ordered Bi2Te2.5S0.5 (Cm), electrons by r2SCAN + spin-orbit coupling (remark: The undoped crystal's own electrons and holes change the coefficient by 10 μV/K or more up to 10¹⁹ per cm³ at 300 K, up to 10¹⁹ at 600 K and up to 10²⁰ at 900 K, and the second set's often at heavier doping and lower temperature too. Those values hang on the gap, and on giving electrons and holes the same relaxation time. r2SCAN usually makes a gap too narrow. HSE06 gives these bands a gap of 0.04 eV) -> (S²σ/τ)_max at T = 600 K subject to abs(S) ≥ 100 μV/K 7.2 ×10¹⁰ W/(m K² s)
AgTaO7Se2 (Cmcm), holes by r2SCAN + spin-orbit coupling (remark: The holes are so heavy that they may hop rather than move in bands, which the calculation assumes) -> highest power factor normalised by the relaxation time at room temperature 6.7 ×10¹⁰ W/(m K² s), highest power factor normalised by the relaxation time at 600 K 6.3 ×10¹⁰ W/(m K² s), highest power factor normalised by the relaxation time at 900 K 4.9 ×10¹⁰ W/(m K² s)
CaSr2PN (P4/mmm), electrons by HSE06 + spin-orbit coupling -> (S²σ/τ)_max at room temperature subject to abs(S) ≥ 100 μV/K 2.0 ×10¹⁰ W/(m K² s), (S²σ/τ)_max at T = 600 K subject to abs(S) ≥ 100 μV/K 5.6 ×10¹⁰ W/(m K² s), (S²σ/τ)_max at T = 900 K subject to abs(S) ≥ 100 μV/K 18 ×10¹⁰ W/(m K² s)
Na2PdH2 (I4/mmm), electrons by HSE06 + spin-orbit coupling -> highest power factor normalised by the relaxation time at room temperature 7.5 ×10¹⁰ W/(m K² s), highest power factor normalised by the relaxation time at 600 K 23 ×10¹⁰ W/(m K² s), highest power factor normalised by the relaxation time at 900 K 40 ×10¹⁰ W/(m K² s)
Ba2Bi2O2Se3 (C2/m), electrons by HSE06 + spin-orbit coupling -> highest power factor normalised by the relaxation time at room temperature 16 ×10¹⁰ W/(m K² s), highest power factor normalised by the relaxation time at 600 K 28 ×10¹⁰ W/(m K² s), highest power factor normalised by the relaxation time at 900 K 35 ×10¹⁰ W/(m K² s)
MoLi2O4 (R-3), electrons by HSE06 + spin-orbit coupling (remark: The electrons are so heavy that they may hop rather than move in bands, which the calculation assumes) -> highest power factor normalised by the relaxation time at room temperature 1.9 ×10¹⁰ W/(m K² s), highest power factor normalised by the relaxation time at 600 K 2.2 ×10¹⁰ W/(m K² s), highest power factor normalised by the relaxation time at 900 K 2.0 ×10¹⁰ W/(m K² s)
Nd3InC (Pm-3m), holes by r2SCAN + spin-orbit coupling (remark: The undoped crystal's own electrons and holes change the coefficient by 10 μV/K or more up to 10²¹ per cm³ at 300 K, up to 10²¹ at 600 K and up to 10²¹ at 900 K, and the second set's often at heavier doping and lower temperature too. Those values hang on the overlap, and on giving electrons and holes the same relaxation time. r2SCAN can close a real gap. In the DFT code and without spin-orbit coupling, HSE06 gives these bands no gap) -> highest power factor normalised by the relaxation time at room temperature 13 ×10¹⁰ W/(m K² s), highest power factor normalised by the relaxation time at 600 K 29 ×10¹⁰ W/(m K² s), highest power factor normalised by the relaxation time at 900 K 34 ×10¹⁰ W/(m K² s)
Ba2GeTe2Se2 (P21/m), electrons by HSE06 + spin-orbit coupling -> highest power factor normalised by the relaxation time at room temperature 8.7 ×10¹⁰ W/(m K² s), highest power factor normalised by the relaxation time at 600 K 17 ×10¹⁰ W/(m K² s), highest power factor normalised by the relaxation time at 900 K 26 ×10¹⁰ W/(m K² s)
Sr5BaO6 (C2/m), holes by r2SCAN + spin-orbit coupling -> highest power factor normalised by the relaxation time at room temperature 30 ×10¹⁰ W/(m K² s), highest power factor normalised by the relaxation time at 600 K 43 ×10¹⁰ W/(m K² s), highest power factor normalised by the relaxation time at 900 K 46 ×10¹⁰ W/(m K² s)
Ag2SiO3 (P212121), electrons by r2SCAN + spin-orbit coupling (remark: The undoped crystal's own electrons and holes change the coefficient by 10 μV/K or more up to 10¹⁸ per cm³ at 900 K, and the second set's often at heavier doping and lower temperature too. Those values hang on the gap, and on giving electrons and holes the same relaxation time. r2SCAN usually makes a gap too narrow. HSE06 gives these bands a gap of 2.00 eV) -> highest power factor normalised by the relaxation time at room temperature 3.0 ×10¹⁰ W/(m K² s), highest power factor normalised by the relaxation time at 600 K 8.2 ×10¹⁰ W/(m K² s), highest power factor normalised by the relaxation time at 900 K 15 ×10¹⁰ W/(m K² s)
Pb6S5 (C2/m), electrons by r2SCAN + spin-orbit coupling (remark: The undoped crystal's own electrons and holes change the coefficient by 10 μV/K or more up to 10²¹ per cm³ at 300 K, up to 10²¹ at 600 K and up to 10²¹ at 900 K, and the second set's often at heavier doping and lower temperature too. Those values hang on the overlap, and on giving electrons and holes the same relaxation time. r2SCAN can close a real gap. HSE06 gives these bands no gap) -> highest power factor normalised by the relaxation time at room temperature 14 ×10¹⁰ W/(m K² s), highest power factor normalised by the relaxation time at 600 K 25 ×10¹⁰ W/(m K² s), highest power factor normalised by the relaxation time at 900 K 20 ×10¹⁰ W/(m K² s)
HfZnBa2S5 (Cmc21), electrons by r2SCAN + spin-orbit coupling -> highest power factor normalised by the relaxation time at room temperature 6.3 ×10¹⁰ W/(m K² s), highest power factor normalised by the relaxation time at 600 K 14 ×10¹⁰ W/(m K² s), highest power factor normalised by the relaxation time at 900 K 21 ×10¹⁰ W/(m K² s)